{"compound": "Mg substituting for one Mo atom at a depth of 2.4 Å in Si-terminated hexagonal MoSi2(10-11)", "method": "BEEF-vdW on rescaled rev-vdW-DF2 geometries", "remark": "the same calculation in rev-vdW-DF2 missed its lab check on pure metals; metastable, as a structure with a displaced host atom lies lower", "formation energy of substitutional Mg on the Mo site (referenced to the elemental solids) [eV]": 2.51, "energy of segregation from the corresponding site 4.6 Å deep to this site (negative if favorable) [eV]": -0.23}